[PBEsol+D3(BJ)] KCd2InSe4 (I-42m) (remark: doubtful: it includes the strain energy of another functional's geometry): E_f = -0.57 eV/atom
[HSE06 hybrid DFT] Sc3GeTe2 (Immm): frequency of the lowest Γ-point optical mode (negative values denote imaginary frequencies) = 73.03 1/cm
[r²SCAN+rVV10] Ni2CuSn (I4/mmm), +2% biaxial strain in the (001) plane: computed Eg = 0.00 eV
[DFT (PBEsol)] cubic Laves phase LaNi2: E_f = -0.33 eV/atom [measured: LaNi2 (phase not stated): formation enthalpy -59.9 kJ/mol]
[r2SCAN meta-GGA] CsZnInBr4Cl2 (C2): Γ-point frequency of the computational cell's topmost phonon branch = 244.2 1/cm, ΔH_mix relative to CsZnInCl6 (P312) and CsZnInBr6 (P312) = -0.668 meV atom⁻¹
[r2SCAN meta-GGA] MnFe2ZnN (P4/mmm): frequency of the lowest Γ-point optical mode (negative values denote imaginary frequencies) = 146.5 1/cm
[DFT (PBEsol)] Hf2GeAs3 (P-4m2) (remark: without LO-TO splitting): highest phonon wavenumber at q = 0 (without LO–TO splitting) = 214 1/cm
[BEEF-vdW] NdInOSe2 (P4/nmm), at 4.5 GPa: DOS within ~0.2 eV of EF = 0.930 states/eV per atom, near-EF spin polarization = 95.18 %, largest on-site spin moment = 2.896 μ_B
[DFT (PBEsol)] MnRh2Ga (Fm-3m): E_f = -0.49 eV/atom
[DFT (PBEsol)] MgBeHg2S4 (I-42m): elastic modulus C13 = 57.48 GPa, elastic modulus C33 = 79.55 GPa, elastic modulus C44 = 31.92 GPa, Hill-averaged Poisson ratio = 0.347, speed of sound (longitudinal, polycrystalline) = 4.216 km s⁻¹, vt (polycrystal) = 2.041 km s⁻¹
[EAM (force field)] Ti6MoWCo4 (I4/mmm): compression modulus = 147 GPa
[PET-OMat-S (machine-learned potential)] CdHg2Zn2Te5 (R3m): E_f = -0.33 eV/atom
[DFT (PBEsol)] ZrPbO4 (I4_1/a): elastic modulus C13 = 94.75 GPa, elastic modulus C33 = 255.8 GPa, elastic modulus C44 = 29.70 GPa, Hill-averaged Poisson ratio = 0.395, speed of sound (longitudinal, polycrystalline) = 5.166 km s⁻¹, vt (polycrystal) = 2.156 km s⁻¹
[HISS] CaNiSn2Ge (I4mm): average volume per atom = 21.4 Å3/atom
[DFT (PBEsol)] Ga3AlBP5 (R3m), -2.25% uniaxial strain along [11-20]: average volume per atom = 18.2 Å3/atom
[DFT (PBEsol)] Mg2Hg3Se3Te2 (R3m), +3% biaxial strain in the (0001) plane: average volume per atom = 31.1 Å3/atom
[HSE06 hybrid DFT] RhSn2 (Fm-3m), -2% biaxial strain in the (001) plane (remark: without LO-TO splitting): highest phonon wavenumber at q = 0 (without LO–TO splitting) = 175 1/cm
[r²SCAN+rVV10] CBrN (Pmmn), at 2 GPa: average volume per atom = 18.5 Å3/atom
[WC] SrPtGe3 (I4mm): average volume per atom = 20.4 Å3/atom
[BEEF-vdW] PtRh3 (Pmm2): DOS within ~0.2 eV of EF = 2.080 states/eV per atom, Fermi-surface average of vF = 2.753 10⁵ m/s
[r²SCAN+rVV10] Rh2Ni4AlGe5 (I4/mmm): DOS within ~0.4 eV of EF = 0.513 states/eV per atom
[PET-OMAD-S (machine-learned potential)] ZnAg5 (P4/mmm) (remark: without LO-TO splitting): highest phonon wavenumber at q = 0 (without LO–TO splitting) = 184 1/cm
[evGW@r²SCAN] ordered MgSe0.6Te0.4 (Imm2): computed minimum vertical band gap = 3.884 eV
[vdW-DF2] MgCdZnO3 (P-3m1): E_f = -1.91 eV/atom
[DFT (PBEsol)] rock-salt strontium monoxide (Fm-3m): hole eff. mass (directional harmonic avg.) = 0.802 m_0
[HISS] MoO3-II (P21/m): computed Eg = 3.91 eV [measured: MoO3 (α, orthorhombic): band gap 3.0 eV (bulk, approximate value)]
[r²SCAN+rVV10] Mn3HgTe4 (P1): hole eff. mass (directional harmonic avg.) = 0.551 m_0, largest on-site spin moment = 4.501 μ_B
[DFT (PBEsol)] alpha-Sr2VO4 (I4/mmm), +2% biaxial strain in the (001) plane: frequency of the lowest Γ-point optical mode (negative values denote imaginary frequencies) = 115.6 1/cm
[r2SCAN meta-GGA] Rb2Au2SeS (Amm2): Γ-point frequency of the computational cell's topmost phonon branch = 321.8 1/cm, ΔH_mix relative to RbAuS (Cmcm) and RbAuSe (Cmcm) = 2.087 meV atom⁻¹
[DFT (PBEsol)] BaSbO2Cl (Cmcm): Γ-point frequency of the computational cell's topmost phonon branch = 576.7 1/cm
[PET-OMat-S (machine-learned potential)] HfPtS2 (R-3m): frequency of the lowest Γ-point optical mode (negative values denote imaginary frequencies) = 46.33 1/cm
[LDA (VWN)] TiZnAl (P-6m2): DOS within ~0.2 eV of EF = 0.470 states/eV per atom, Fermi-surface average of vF = 3.424 10⁵ m/s